Computed values

Task: estimate the r2SCAN+D3(BJ) result for P_S in GaSF (space group Pnnm, #58) (1/8 substitution).
Answer: calculated widest gap near the Fermi level 1.679 eV and calculated gap between filled and empty levels 1.679 eV

Task: estimate the SG4 result for Hᵢ⁰ in InCu₆O₈Cl (space group Fm3̄m, #225) (32 atoms/cell).
Answer: density of states within about 0.4 eV of the Fermi level 0.451 states/eV per atom

Q: What does PBEsol give for the (110) surface of AlGa₂Ni₃ (space group P4/mmm, #123) (6.1 Å thick film)?
A: The calculated band gap is 0.00 eV.

Q: What does HSE12 give for Ga_Pd (site 2 of 2) in Pd₃Na₂O₄ (space group Immm, #71) (1/12 substitution)?
A: The calculated widest gap near the Fermi level is 1.688 eV and the calculated gap between filled and empty levels is 0.000 eV.